DFT results

| Compound | Space group | System | Method | Remark | Result |
|---|---|---|---|---|---|
| first intermediate in the aqueous oxidation of the Ge-Si bond of Ge(SiH3)(OH)2-SiH3 (a cluster model of SiGe) by HOCl | - | 3 further explicit waters, etchant at 1 mol/L, multistep oxidation; at this point: with the bond whole | B3LYP-D4/C-PCM | - | r(Ge–Si_leaving) 2.687 Å |
| gamma′-Cu3Al | - | (100) top surface, current along [001], single crystal with fully diffuse surfaces, with the a axis shorter than b | r2SCAN + a Boltzmann size-effect model | not checked against measurements; its bulk resistivity comes from a calculation that missed its lab check | resistivity of a 5 nm wide square wire at 295 K 21.5 μΩ-cm; resistivity of a 10 nm wide square wire at 295 K 13.7 μΩ-cm; resistivity of a 20 nm wide square wire at 295 K 9.46 μΩ-cm |
| gaseous SnMe(OMe)2 | - | name: dimethoxo(methyl)tin | binary-encounter-Bethe (BEB) theory on Hartree-Fock orbitals with an ωB97M-V threshold | not checked against measurements | kiz (Maxwellian, Te = 2 eV) 4.1e-16 m³/s; kiz (Maxwellian, Te = 3 eV) 2.9e-15 m³/s; kiz (Maxwellian, Te = 5 eV) 1.9e-14 m³/s; kiz (Maxwellian, Te = 10 eV) 9.9e-14 m³/s |
| OH-terminated amorphous SiO2 (4.1 OH nm⁻²) | - | reaction [CHO2]* + HfCl4 → Cl* + [CHO2]HfCl3 at a full inhibitor layer of HCOOH (bound by HCOOH + OH* → CHO2* + H2O; 4.1 per nm²), 1.45 nm² cell, gas at 10 Pa | transition-state theory on ωB97M-V//r2SCAN+rVV10 | not checked against measurements; one patch of a glass that a learned potential made; the slab has a lower form; with estimated vibrations | Arrhenius activation energy for desorption of the gaseous product at 250 °C 1.03 eV; base-10 logarithm of the product desorption rate constant in s⁻¹ at 250 °C 9.1 |
| MoSi2 (molybdenum disilicide) | I4/mmm | freestanding 0.68-nm-thick (110)-oriented thin film, 3 atomic layers, with 5.6 O atoms/nm² adsorbed in an ordered layer on the top face, 300 K, current along [1-1-1] | r²SCAN | not checked against measurements | ballistic-limit G/W (chemical potential shift Δμ = -0.2 eV) 3.48 G₀/nm; ballistic-limit G/W (chemical potential shift Δμ = -0.1 eV) 3.04 G₀/nm; ballistic-limit G/W (chemical potential shift Δμ = +0.1 eV) 3.54 G₀/nm; ballistic-limit G/W (chemical potential shift Δμ = +0.2 eV) 3.89 G₀/nm |
| halfway point of the 1/2[1-11](110) slip path in a random bcc Mo0.75Ta0.25 alloy | - | without segregation | r²SCAN | not checked against measurements | generalized stacking-fault energy γ_GSF 1634 mJ/m² |
| a-InGaZnO (In:Ga:Zn = 2:1:1) | - | O atom (bonded to 4 In at 2.14 to 2.55 Å), defect-free, quenched sample 4 | HSE06 on r2SCAN geometries | such values missed their lab check; a learned potential made the glass | C_Q(¹⁷O) 2.96 MHz |
| amorphous InGaZnO4 quenched at 3 K/ps | - | O atom (bonded to 1 In and 2 Ga; 2.58 Å from the defect) at an O vacancy holding one H (charge -1; as H on metal; the missing O was bonded to 3 In; nearest metals In at 1.9 Å, In at 1.9 Å, In at 2.0 Å, Zn at 2.9 Å and Ga at 3.5 Å) | r²SCAN | such values missed their lab check; a learned potential made the glass; metals trap two of the electrons, and in HSE06 such forms are almost never as stable as charge +1; includes a lasting rearrangement of the glass | C_Q(¹⁷O) 6.12 MHz; electric field gradient asymmetry parameter 0.51 |
| (2×1)-reconstructed Ge(100) surface with each dimer capped by one OH and one H and all OH on the same side of the row | - | band of the Ge-H stretch of GeH bonded to three Ge (3 modes per cell) at the reacting site before the step O-H* + HfCl4 → O-HfCl3* + HCl, 1.3 nm² cell | r2SCAN+rVV10 | - | lowest harmonic normal-mode frequency within the band 2066 1/cm; highest harmonic normal-mode frequency within the band 2072 1/cm |
| uncovered (111) face of rhodium | - | surface Rh atom (bonded to 9 Rh, and to S of the adsorbate; 0.1 Å above the adsorbate-free surface's top heavy atom) beside intact adsorbed thiophene, coverage 1.01 per nm² | PBEsol ΔSCF on r2SCAN+rVV10 geometries | its lab check passed, but had no case like this; at best metastable, as a reacted form is lower | Rh 3d5/2 core-electron binding energy (CEBE) from EF on a scale anchored to one measured line 307.10 eV; EB(Rh 3d5/2) − EB(substrate Rh 3d5/2) -0.12 eV |
| bond scission of adsorbed NH2NH that gives NH2N* and H* on molybdenum (321) | - | - | rev-vdW-DF2 | - | r(N···H) of the scissile bond in the transition structure 1.35 Å; magnitude of the imaginary frequency at the transition state in the rigid-slab approximation 1272 1/cm; transition-state net Bader charge of the adsorbate -0.79 e; ΔZPE‡ (forward) -0.21 eV |
| alpha-alumina | - | Sc_Al, neutral | r²SCAN | - | on-site spring constant k_min of scandium in the most compliant direction 20.7 eV/Å²; on-site force constant of Sc along the intermediate principal axis 27.2 eV/Å²; on-site force constant of Sc along the stiffest direction 27.2 eV/Å² |
| clean (111) facet of Cu | - | tricarbonyl(trimethylenemethane)ruthenium adsorbed on a full inhibitor layer of ethanol (bound by EtOH → C2H5O* + ½ H2; 4.7 per nm²), 1.48 nm² cell | r2SCAN+rVV10 | - | shortest distance from the molecule's O to an inhibitor's H 2.59 Å; h(Ru) of the precursor above the uppermost heavy atom of the unperturbed layer 3.5 Å; net molecular charge in the adsorbed state (Bader partitioning) -0.02 e |
| gaseous Rh(CO)(PF3) | - | name: carbonyl(trifluorophosphine)rhodium | r2SCAN-D4//ωB97X-D3(BJ) | not checked against measurements | vertical ionization energy 8.25 eV; adiabatic ionization energy (AIE) 7.69 eV; EA (vertical) 1.57 eV; AEA 2.36 eV; VDE (anion) 2.92 eV |
| clean (111) facet of Pt | - | reaction [C5H7O2]* + Ru(tmm)(CO)3 → [C5H7O2]Ru(tmm)(CO)2* + CO (Ru(tmm)(CO)3 = tricarbonyl(trimethylenemethane)ruthenium) at a full inhibitor layer of acetylacetone (enol) (bound by Hacac → C5H7O2* + ½ H2; 2.4 per nm²), 1.67 nm² cell | r2SCAN+rVV10 | not checked against measurements | energy change of reaction from isolated reactants to adsorbed products 0.79 eV; reaction energy between isolated reactants and isolated products 0.97 eV |
| GaN(0001) with NH3 adsorbed on a quarter of the first-layer Ga atoms and NH2 on all the others | - | surface N atom (bonded to 3 H and Ga; donating 3 H bonds to N; level with the surface's top heavy atom; one of 3 alike) | HSE06 ΔSCF on r2SCAN+rVV10 geometries | its lab check passed, but had no case like this; the slab has an unscreened polarization field; the slab's own field lowers the top's lines by roughly 0.2 eV against the substrate's | EB(N 1s) − EB(substrate N 1s) 2.80 eV |